{"compound": "HfZrSn2S8", "system": "sheet, on the lattice of HfZrSn2Se8", "method": "LDA", "theoretical bandgap energy [eV]": 0.33}
{"compound": "Ge3Nb4Si5Ti4", "space_group": "Pm", "system": "-1.5% uniaxial strain along [100]", "method": "PBE", "theoretical bandgap energy [eV]": 0.00}